elementary step C2H5* → CH3* + CH2* on IrAl(110) with mixed Al/Ir termination by rev-vdW-DF2 (remark: not checked against measurements) => energy of reaction with all species adsorbed separately 0.37 eV
second intermediate in the aqueous cleavage of the Ge-O bond of Ge(OH)3-OSiH3 (a cluster model of SiGe's oxide) by HF2⁻ with NH4⁺, 3 further explicit waters, etchant at 1 mol/L, its parts already together, associative path; at this point: adduct by ωB97M-V/SMD//B3LYP-D4 => Wiberg bond index of the Ge–O bond to the leaving group 0.32, IAO partial charge of the central Ge 1.77 e, IAO partial charge of the leaving oxygen atom -0.84 e, WBI of the newly formed Ge–F bond 0.52
Ge (space group Fd-3m), Ga on Ge's site at the Lomer edge dislocation, Burgers vector 1/2⟨110⟩, line along ⟨110⟩, glide plane (001), core structure: 5/7 ring, one defect per 16.1 Å of line by dielectric-dependent r2SCAN hybrid on r2SCAN geometries (remark: the same calculation in r2SCAN missed its lab check in Si; an electronic state is unsure; the crystal between the cell's cores is strongly sheared) => binding energy to the dislocation in charge state -1 (positive = attractive) 0.49 eV
amorphous SiO2 surface bearing 4.1 OH groups per nm², reaction Ru(C6H6)(chd) → Ru(C6H6)* + chd (Ru(C6H6)(chd) = (benzene)(1,3-cyclohexadiene)ruthenium) at a full inhibitor layer of (dimethylamino)trimethylsilane (bound by SiMe3(NMe2) + H* → SiC3H9* + C2H7N; 2.8 per nm²), A = 1.45 nm², P = 10 Pa by transition-state theory on optB88-vdW//r2SCAN+rVV10 (remark: not checked against measurements; a higher saddle may lie on the way; from a constrained structure, not a true saddle; one patch of a glass that a learned potential made; the constraint may raise the top; the slab has a lower form; the true top may be higher; with estimated vibrations) => Arrhenius activation energy for reaction from the adsorbed state (250 °C) 4.36 eV, log10 of the forward rate constant from the adsorbed state (s⁻¹) at 250 °C -29.2, base-10 logarithm of the reactive sticking coefficient, 250 °C -40.0
gas-phase ion-pair formation e⁻ + Fe(CO)3(CNMe) → Fe(CO)3⁺ + CNMe⁻ (as loosely held pieces) + e⁻, CNMe: methyl isocyanide by PBE0-D3(BJ)//ωB97X-D3(BJ) (remark: not checked against measurements; a ground state's spin is unsure) => thermodynamic energy threshold E_thr at 0 K 9.01 eV
gaseous Mo(NMe2)2⁻, quartet, anion of: bis(dimethylamido)molybdenum by ωB97M-V//ωB97X-D3(BJ) => sextet–quartet electronic energy gap, E(sextet) − E(quartet) 0.48 eV
α-Al2O3, Fe_i center, charge -1, spin 1/2, about C1 symmetry, nucleus: O with 3 Al at 1.82 to 1.89 Å and 1 Fe at 1.86 Å, 1.86 Å from the atom with the most spin by PBEsol on HSE06 geometries (remark: this charge is never the stable one) => ¹⁷O isotropic hyperfine coupling constant 11.1 MHz, axial component of the ¹⁷O hyperfine tensor, (A∥ − A_iso)/2 4.45 MHz, ¹⁷O NQCC 2.37 MHz, Voronoi atomic spin population ρ 0.018 electrons
InGaZnO4 (space group P2/m), Si on Ga's site next to a vacancy of Zn, Ga and Zn ordered in rows, charge -1, C1 symmetry by RPBE at r2SCAN's lattice => mean Si–O distance (defect Si to 4 O neighbours) 1.667 Å
amorphous Ga-Zn mixed oxide with a molar Ga-to-Zn ratio of 1:1, O atom (neighbours Ga at 1.82 Å (which has 4 O), Ga at 1.83 Å (3 O), Zn at 2.19 Å (4 O); 1.87 Å from the defect) at an O vacancy holding one H (charge 0; as H on metal; the missing O was bonded to 1 Ga and 2 Zn; nearest metals Zn at 1.5 Å, Zn at 2.1 Å, Ga at 2.7 Å, Ga at 3.0 Å and Ga at 3.4 Å) by HSE06 on r2SCAN geometries (remark: not checked against measurements; a learned potential made the glass; this form is never the stable one in HSE06) => A_iso(¹⁷O) -39.0 MHz, oxygen-17 principal hyperfine parameter A of smallest magnitude -26.2 MHz, intermediate-magnitude principal component of the oxygen-17 hyperfine interaction -26.9 MHz, principal ¹⁷O hyperfine coupling constant of largest magnitude -64.0 MHz
layered hexagonal phase of AlN containing zinc at 8.33% and silicon at 8.33% of the cation sites, constrained to stay flat, pinned to the wurtzite polymorph's (0001) surface mesh, biaxial in-plane strain of +2%, cation disorder from a single Al40Zn4Si4N48 SQS by DFT-LDA (remark: not checked against measurements) => lattice parameter a 3.146 Å, cell length c 4.310 Å
Si3N4 (amorphous, 4.3 NH2 + 4.3 NH per nm²), Br atom (no bond to the surface; accepting 3 H bonds from N) of reacted HBr (split into Br (with no bond to the surface) and H (on N)), at a coverage of 0.86/nm² by PBEsol ΔSCF on r2SCAN+rVV10 geometries (remark: not checked against measurements; one small patch, and a learned potential made the glass; the surface is metastable, as it has a lower form; other products may be lower) => E_B(Br 3d5/2) − E_B(Br 3d5/2, Br bonded to H in HBr gas) -5.87 eV
Ti–N bond-breaking step in wet etching of surface-oxidized titanium nitride by aqueous HF with H3O⁺ (Ti(OH)3-NHTi(OH)3 cluster), with 3 extra waters treated explicitly, 1 mol L⁻¹ preassembled etchant, metal first coordinates the incoming group by ωB97M-V/C-PCM//B3LYP-D4 (remark: this method missed its lab check; includes the metal's uptake of water; the metal may hold too few waters; forms with a further bridge, which can be much lower, were left out) => Gibbs energy change ΔG for forming the prereaction complex from the separated reactants at 25 °C -74.7 kJ/mol, relative Gibbs energy of TS1 (Ti-F formation, 25 °C, separated reactants taken as zero) -57.2 kJ/mol, ΔG of the intermediate vs. separated reactants (bond intact, new ligand other than H2O on the metal, 25 °C) -110.2 kJ/mol, Gibbs free energy change ΔG on going from the separated reactants to the second TS (Ti–N scission) at 25 °C -103.0 kJ/mol, ΔG of the product complex vs. separated reactants (25 °C) -160.2 kJ/mol
amorphous SiO2 between TiN(001) electrodes with 1.7 more O per nm², Si atom (bonded to 1 H at 1.58 Å, 4 O at 1.71 to 1.89 Å and 1 N at 1.94 Å; bonded to the added H; 2.1 Å into the amorphous SiO2 from the electrode's outer plane) at interstitial H (2.0 Å into the amorphous SiO2 from the electrode's outer plane) in a stack by LAK ΔSCF on r2SCAN geometries (remark: atoms' shifts narrowly missed their lab check; one small model of the interface; the shift's zero is unsure by a few tenths of an eV; the frozen core made Si's shifts 12% too large in test molecules) => ΔBE(Si 2p) vs. the defect-free a-SiO2 average at 3–5.5 Å from the metal -0.80 eV
amorphous oxide with a metal composition of In:Ga:Zn = 3:1:2, O atom (bonded to 2 In and 2 Zn at 2.01 to 2.31 Å), pristine structure from quench run 6 by r²SCAN (remark: such values missed their lab check; a learned potential made the glass) => NQCC C_Q for ¹⁷O -2.51 MHz, quadrupolar asymmetry parameter η_Q 0.81
amorphous HfO2 with 6.7 OH per nm², O atom (bonded to H and C, and to Hf of the surface; donating an H bond to O) of intact adsorbed hexafluoroacetylacetone (enol), coverage 0.84 per nm² by r2SCAN ΔSCF on r2SCAN+rVV10 geometries (remark: not checked against measurements; one small patch, and a learned potential made the glass; at best metastable, as a reacted form is lower; a bond of the surface opens) => core-level O 1s binding-energy shift (relative to O bonded to H and C in gaseous Hhfac) -2.32 eV, initial-state part of the O 1s shift (relative to O bonded to H and C in gaseous Hhfac) -1.07 eV, final-state (screening) part of the O 1s shift (relative to O bonded to H and C in gaseous Hhfac) -1.25 eV
CH3CH(CH3)NC(CH2)NCH(CH3)CH3 on Si-terminated NiSi2(111) by rev-vdW-DF2 (remark: this method missed its lab check) => formation energy E_f with respect to gaseous CH4, NH3 and H2 5.71 eV
pair of neutral W and Pb atoms in vacuum, collision: head-on, energy: CM frame, electronic state: lowest found by scalar-relativistic ωB97M-V (remark: not checked against measurements; lacks spin-orbit coupling, which matters here) => r_min at 1 eV 2.143 Å, r_min at 3 eV 2.031 Å, r_min at 10 eV 1.828 Å, r_min at 30 eV 1.584 Å, r_min at 100 eV 1.294 Å
δ-NbNi3, relaxed using the r2SCAN functional, a the shortest axis and b the longest by r²SCAN => G/A (ballistic) across (001) 0.362 ×10¹⁵ S/m², G/A (ballistic) across (100) 0.616 ×10¹⁵ S/m², G/A (ballistic) across (010) 0.666 ×10¹⁵ S/m², G/A (ballistic) across (110) 0.609 ×10¹⁵ S/m², G/A (ballistic) across (101) 0.541 ×10¹⁵ S/m², G/A (ballistic) across (011) 0.538 ×10¹⁵ S/m²
CuAl2 (space group I4/mcm), free-standing 0.5 nm thick (100) film, 5 atomic layers, both faces Al-terminated and cut 1.09 Å above the next Al layer, 300 K, current along [010] by PBEsol on rescaled r2SCAN geometries (remark: not checked against measurements) => ballistic conductance divided by width (G_b/W) 8.64 G₀/nm, area-normalized ballistic conductance 1.34 ×10¹⁵ S/m², ballistic conductance per unit area relative to bulk 1.40, CRTA conductivity divided by the bulk value at identical τ 1.23
amorphous oxide with a metal composition of In:Ga:Zn = 2:1:1, O atom (neighbours In at 2.17 Å (which has 6 O), In at 2.18 Å (5 O), In at 2.19 Å (5 O), In at 2.24 Å (6 O)), pristine structure from quench run 3 by HSE06 ΔSCF on r2SCAN geometries (remark: not checked against measurements; a learned potential made the glass) => O 1s chemical shift in binding energy, referenced to the average of all O sites in the defect-free film -0.41 eV
the gas-phase reaction Cu(hfac)2(OH2) → Cu(hfac)2 + H2O, hfac: hexafluoroacetylacetonato by a collision-limit estimate on ωB97M-V//PBE0-D3(BJ) (remark: not checked against measurements) => log10(k∞,max/s⁻¹) at 200 °C 11.8, log10(k∞,max/s⁻¹) at 300 °C 12.5, log10(k∞,max/s⁻¹) at 400 °C 13.0
second transition state in the aqueous cleavage of the Si-H bond of SiF3-H by F⁻, 3 further explicit waters, etchant at 1 mol/L, associative path; at this point: Si-O forms by ωB97M-V/SMD//B3LYP-D4 => Wiberg bond index of the Si–H bond to the leaving group 0.82, IAO partial charge of the central Si 1.79 e, IAO partial charge of the leaving hydrogen atom -0.27 e, Wiberg bond index of the forming Si–O bond 0.08
Cl-covered Si(001)-2×1, neutral Te atom on Si's site, 2.36 nm² cell by rev-vdW-DF2//r2SCAN+rVV10 (remark: r2SCAN+rVV10 missed its lab check) => ΔE(9→2), negative when favorable -0.41 eV, E_seg, 9th → 3rd layer, between dimer rows (negative if favorable) -0.05 eV, E_seg(9→4), inter-row site, negative = favourable -0.15 eV, layer-9-to-layer-4 segregation energy, beneath-dimer-row position, negative values favour segregation 0.01 eV, ΔE_seg (L9 → L6), <0 favourable 0.02 eV, segregation energy from the ninth atomic layer to the top atomic layer, with that site's Cl gone to the gas as ½ Cl2 (negative if favourable) 0.01 eV
Cu2O(100) with 5.6 bridging OH per nm² (a model of copper's native oxide), tricarbonyl(trimethylenemethane)ruthenium adsorbed on a full inhibitor layer of (dimethylamino)trimethylsilane (bound by SiMe3(NMe2) + H* → SiC3H9* + C2H7N; 2.8 per nm²), less one molecule per cell,, 1.43 nm² cell by transition-state theory on HSE06-D3(BJ)//r2SCAN+rVV10 (remark: not checked against measurements; with estimated vibrations) => molecular desorption activation energy from the local Arrhenius slope at 250 °C 0.71 eV, base-10 logarithm of the rate constant for desorption of the intact molecule in s⁻¹ at 150 °C 9.1, base-10 logarithm of the rate constant for desorption of the intact molecule in s⁻¹ at 250 °C 10.7, base-10 logarithm of the rate constant for desorption of the intact molecule in s⁻¹ at 350 °C 11.8
amorphous In-Zn mixed oxide with a molar In-to-Zn ratio of 1:2, Zn atom (bonded to 4 O; 3.55 Å from the defect) at an O vacancy (charge 0; the missing O was bonded to 2 In and 2 Zn; nearest metals Zn at 1.7 Å, In at 1.8 Å, In at 2.1 Å, Zn at 2.9 Å and Zn at 3.5 Å) by r²SCAN (remark: such values missed their lab check; a learned potential made the glass; it may ionize in a larger cell) => ⁶⁷Zn NMR quadrupolar coupling parameter C_Q 27.5 MHz, quadrupolar asymmetry parameter η_Q 0.49
scandium-doped AlN, hexagonal BN-like polymorph with planarity enforced, 25% cation-site doping, pinned to the wurtzite polymorph's (0001) surface mesh, biaxial in-plane strain of +1%, cation disorder from a single Al36Sc12N48 SQS by r2SCAN+rVV10 (remark: not checked against measurements) => total energy relative to the wurtzite-structure film 215.5 meV per formula unit
the reaction Ru(C2H5)Cp(CO)2* + O* → Ru(C2H5)Cp(CO)* + CO2* on Ru(0001) precovered with 7.5 O per nm², 1.59 nm² cell by r2SCAN+rVV10//rev-vdW-DF2 (remark: the same calculation in rev-vdW-DF2 missed its lab check on clean surfaces' barriers; the clean surface's value is doubtful; the barrier may be too low, as DFT didn't follow the whole path; the clean surface's cell may differ in width) => TS energy shift, covered minus clean surface, gas-referenced 1.91 eV
P-site-doped InP (F-43m) with 7.3×10²⁰ Te atoms per cm³ (3.7% of that sublattice), ordered neutral dopants, r2SCAN+rVV10 lattice parameters of the pristine host, spin-orbit coupling neglected by HSE06 on r2SCAN geometries (remark: this method missed its lab check) => computed energy gap change due to doping, between the band edges of host character -0.014 eV
clean monoclinic ZrO2(-111) slab, O atom (in HO2; bonded to O, and to 2 Zr of the surface) of reacted H2O2 (split into HO2 (on Zr) and H (on O)), at a coverage of 0.75/nm² by PBEsol ΔSCF on r2SCAN+rVV10 geometries (remark: its lab check passed, but had no case like this; other products may be lower; less sure, as electrons probably drifted into a level that the hole pulls down) => E_B(O 1s) (adsorbate-free surface E_vac = 0, calibrated to one experimental line) 537.28 eV, ΔBE(O 1s) vs. the substrate peak 1.94 eV
gamma-MoNi3, (110) top surface, current along [001], single crystal, fully diffuse surfaces, setting with a < b by r2SCAN + a Boltzmann size-effect model (remark: not checked against measurements; its bulk resistivity comes from a calculation that missed its lab check) => electrical resistivity at T = 295 K for a square cross-section interconnect line with 5 nm width 144 μΩ·cm, electrical resistivity at T = 295 K for a square cross-section interconnect line with 10 nm width 98.9 μΩ·cm, electrical resistivity at T = 295 K for a square cross-section interconnect line with 20 nm width 76.9 μΩ·cm
(111) surface of silicon with one H atop every top-layer Si atom, etch step (*Si)SiH2(OH) + HF(g) → *SiH + SiH2F(OH)(g) (HF breaking the last Si-Si back bond), surface area of 1.15 nm² per cell by transition-state theory on HSE06-D3(BJ)//r2SCAN+rVV10 (remark: r2SCAN+rVV10 missed its lab check on barriers) => log10 of the gas-surface reaction rate per open site in s⁻¹ at 1 Torr and 25 °C, gas phase as the initial state -17.7, log10 of the gas-surface reaction rate per open site in s⁻¹ at 1 Torr and 250 °C, gas phase as the initial state -9.1, log10 of the gas-surface reaction rate per open site in s⁻¹ at 1 Torr and 600 °C, gas phase as the initial state -4.4, log10 k_ads→TS (s⁻¹) at 25 °C, adsorbed state as reactant -14.0, log10 k_ads→TS (s⁻¹) at 250 °C, adsorbed state as reactant -2.9, log10 k_ads→TS (s⁻¹) at 600 °C, adsorbed state as reactant 3.0
bare tetragonal SrTiO3(001), SrO-ended, etch step CHF3(g) → CHF2 (on 1 O and 2 Sr) + F (on 4 Sr and 1 Ti) (CHF3 breaking its C-F bond), 1.21 nm² cell by r2SCAN+rVV10 => reaction ZPE change, ΔZPE_rxn (product minus separated reactants) -0.02 eV